Simulation summary

FeMg4Ni4Ru3Ta4 [P-43m] by rev-vdW-DF2 (remark: doubtful: it includes the strain energy of another functional's geometry) => enthalpy of formation -0.19 eV atom⁻¹
CoMoRu2 [Pmm2] by SevenNet-l3i5 (machine-learned potential) => enthalpy of formation 0.04 eV atom⁻¹
BaCaCu8As4 [C2/m] by MACE-MPA-0 (machine-learned potential) => enthalpy of formation -0.32 eV atom⁻¹
Au5Li4 [I4/mmm] by PET-MAD-S 1.6 (machine-learned potential) => enthalpy of formation -0.43 eV atom⁻¹